## Cu2Ta in I4/mmm, No. 139
HSE06 results
cell volume per atom: 14.0 Å³/atom

## In4S4TeSe in Imm2, +1.5% shear strain between [010] and [001]
r²SCAN results
average nearest-neighbor distance: 2.511 Å
d_min(Se–first shell): 2.535 Å
first-shell Se bond distance (max.): 2.535 Å

## AuYSi in P63mc, No. 186
r²SCAN results
heat of formation: -0.93 eV atom⁻¹

## Sc6Al2NO in Fm-3m
HSEsol results
density of states N(E) averaged over approximately E_F ± 0.2 eV: 0.447 states/eV per atom
VRH shear modulus G: 93.62 GPa
Hill-averaged Young's modulus: 222.5 GPa
C11: 241.7 GPa
C12: 57.68 GPa
C44: 94.70 GPa

## YLi2O6I in R-3, No. 148
WC results
calculated minimum direct energy gap: 3.064 eV

## Al2InScO6 in P-3m1, No. 164
r²SCAN results
direction-averaged hole mass m_h (harmonic mean): 1.598 m0

## Pb2SbAsO4I2 in Amm2
vdW-DF3-opt1 results
remark: doubtful: the cell and its end members may not have kept one structure
mixing energy relative to PbSbO2I and PbAsO2I in the Cmcm structure: 4.625 meV atom⁻¹

## SnCoNb in F-43m, No. 216
RPA@r2SCAN results
heat of formation: -0.35 eV atom⁻¹

## CaK2IBr3 in Cm, No. 8, uniaxial strain ε = +1% along [010]
GGA-PBEsol results
cell volume per atom: 34.1 Å³/atom

## Hg3ZnS3Te in Pmn21, No. 31
r²SCAN results
cell volume per atom: 26.4 Å³/atom

## Ca2LaNbO6 in R-3
r²SCAN results
heat of formation: -3.28 eV atom⁻¹

## PbMgSe2 in Pmn21, No. 31
r²SCAN results
electron band mass: 0.48 m0

## Cd4SeTe3 in Pm, -0.5% biaxial strain in the (001) plane
PET-OMAD-S (machine-learned potential) results
cell volume per atom: 32.5 Å³/atom

## Sb2GeTe4 in C2/m, No. 12
GGA-PBEsol results
volumetric mass density: 6.229 g/cm3
average nearest-neighbor distance: 2.972 Å
unit-cell parameter a: 16.03 Å
unit-cell edge length b: 4.183 Å
lattice parameter c: 7.359 Å
conventional-cell β: 116.7 degrees
experiment: Sb2GeTe4 (stable, layered, R-3m): density = 6.467 g/cm³ (calculated from lattice parameters)

## Hg5Se2Te3 in I-4m2, No. 119
GGA-PBEsol results
VRH shear modulus G: 13.59 GPa
Hill-averaged Young's modulus: 37.06 GPa
C11: 69.96 GPa
C12: 27.42 GPa
C13: 39.84 GPa
C33: 53.40 GPa

## Cs2KInBr2Cl2 in P2/m
r²SCAN results
maximum phonon frequency at Γ (simulation cell): 128.0 cm^-1

## Ir7W in Fm-3m, No. 225
LDA results
heat of formation: -0.14 eV atom⁻¹

## Al2InBP4 in R3m, No. 160
GGA-PBEsol results
unit-cell parameter a: 3.765 Å
lattice parameter c: 37.78 Å
volumetric mass density: 3.259 g/cm3
average nearest-neighbor distance: 2.244 Å
d_min(In–first shell): 2.445 Å
first-shell In bond distance (max.): 2.525 Å

## Ga5P4As in I-4m2
GGA-PBEsol results
aggregate shear-wave velocity V_S: 3.397 km/s
elastic Debye temperature θ_D: 409.2 K

## TaHfMoRh in P4mm
GGA-PBEsol results
intrinsic resistivity at 300 K: 18.0 μΩ cm

## CdNaCs2F6 in Fm-3m, No. 225, ε_biax = +3.6% in the (001) plane
r²SCAN results
cell volume per atom: 18.6 Å³/atom

## AuRb3I2 in Immm, No. 71
GGA-PBEsol results
static k value: 5.9

## Ag3Cl2At in Imm2, No. 44
r²SCAN results
volumetric mass density: 5.605 g/cm3
average nearest-neighbor distance: 2.650 Å
unit-cell parameter a: 4.607 Å
unit-cell edge length b: 13.68 Å
lattice parameter c: 5.685 Å
first-shell ⟨d⟩ at the Ag site: 2.609 Å

## HgMgTe2 in I-42d, No. 122, under 3 GPa pressure
PET-OMAD-S (machine-learned potential) results
cell volume per atom: 31.7 Å³/atom

## Sc4CS3 in I4/mmm
PET-OMAD-S (machine-learned potential) results
lowest zone-center optical phonon frequency (negative if imaginary): 120.9 cm^-1

## NaRb2P in P63/mmc, No. 194, ε_biax = +1.5% in the (0001) plane
PET-OMAD-S (machine-learned potential) results
remark: without LO-TO splitting
maximum zone-center phonon frequency (no LO-TO splitting): 172 cm^-1

## TaNb2VC4 in Pmmm, No. 47
r2SCAN+D3(BJ)-ATM results
cell volume per atom: 10.7 Å³/atom

## LiHF in C2/m, No. 12
HSE06+BSE results
lowest direct exciton binding energy: 1.724 eV
first bright exciton energy E_X: 7.647 eV
refractive index n at 589 nm with electron-hole interaction: 1.475

## LiCu3O2 in P2
MACE-MPA-0+D3(BJ) (machine-learned potential) results
lowest zone-center optical phonon frequency (negative if imaginary): 55.64 cm^-1

## eta-Sn4Au in Ccce, No. 68, uniaxial strain ε = +0.8% along [001]
HSE06 results
calculated band gap: 0.00 eV

## Ge7Si3 in R3m, No. 160, ε_biax = +1.6% in the (11-20) plane
Tersoff (force field) results
cell volume per atom: 22.3 Å³/atom

## Hg3SSe2 in I-4m2, No. 119
r²SCAN results
cell volume per atom: 28.3 Å³/atom